Crystal	Symmetry	System	Theory	Remark	Result
B3 titanium monocarbide(110) slab	-	11.6-Å-thick slab	HSE06	-	computed bandgap 0.80 eV
Cs3As2I9	P-3m1, trigonal	-	HSE06@PBE	-	computed bandgap 2.11 eV
Mg3Sb2	C2/m	neutral Sb vacancy, under -2% of biaxial strain in the (10-10) plane, 30-atom cell, Mg-rich	PBEsol	-	E_f 1.27 eV
HfNbN2(11-20) slab	P-3m1, trigonal	6.0-Å-thick slab	PBE	doubtful: it includes the strain energy of another functional's geometry	surface energy per unit area 2.55 J m⁻²
In	Im-3m	(001) surface, 7.4 Å film	PBEsol	doubtful: the k-mesh, or the interpolation on it, may be too coarse	density of electronic states g(E) within roughly 0.2 eV on either side of the Fermi level 0.346 states/eV per atom
ordered Sb2Se0.5Te2.5(010) slab	Cm, monoclinic	6.3-Å-thick slab	PBE	-	surface energy per unit area 0.25 J m⁻²
Re2B	I4/mcm	(101) surface, 8.7 Å film	WC	doubtful: it includes the strain energy of another functional's geometry	surface energy per unit area 3.67 J m⁻²
BaZnPF	P4/nmm	neutral P-on-Zn antisite, 32-atom cell	PBE	-	mean outward displacement of first-shell atoms from the defect site -0.067 Å; largest host-atom relaxation distance 0.130 Å
Cd2ZnS2Se(11-20) slab	P3m1, trigonal	8.3-Å-thick slab	LDA	-	E_vac − E_VBM 6.15 eV
TaNbP2	Cm	-	SevenNet-l3i5 (machine-learned potential)	-	softest optical mode frequency at q = 0 (negative if unstable) 111.2 cm^-1
ordered Mg0.75Cd0.25(0001) slab	P63/mmc, hexagonal	12.7-Å-thick slab	PBE	-	average nearest-neighbor distance ⟨dNN⟩ 3.128 Å; distance between the top and bottom atomic planes of the slab 10.46 Å; shortest nearest-neighbor distance 3.119 Å
Si2GeC	P-4m2	-	PBEsol	-	lattice constant a 3.435 Å; unit-cell parameter c 5.099 Å; mass density 3.887 g/cm³; average nearest-neighbor distance ⟨dNN⟩ 2.067 Å; average nearest-neighbor distance around Ge (CN = 2) 2.319 Å; average nearest-neighbor distance around Si (CN = 2) 1.983 Å
WSiC2	P3m1	neutral C-on-Si antisite (site 1 of 2), 32-atom cell	PBE	-	density of electronic states g(E) within roughly 0.4 eV on either side of the Fermi level 0.296 states/eV per atom
Bi2Br3I3	Cm	-	r2SCAN+rVV10	-	computed direct band gap 2.595 eV
ordered W0.5Mo0.5S1.25Se0.75	P3m1, trigonal	neutral Se antisite on the S site (Se_S) (site 3 of 5), 36-atom cell, μi = μi(pure element)	r2SCAN+D3(BJ)	-	E_f 0.51 eV
MoSTe	-	P substituting for S in a sheet, 14.3% P	SCAN	-	total spin moment ms of the cell 1 μ_B; maximum spin magnetic moment on a single atom 0.179 μ_B